Calculated properties

MnNi₅ intermetallic (Cmmm, #65)
functional: MEAM (force field)
volume: 11.2 Å³ per atom

copper zinc telluride CuZnTe₂ (P3m1, #156)
functional: r2SCAN
volume: 26.7 Å³ per atom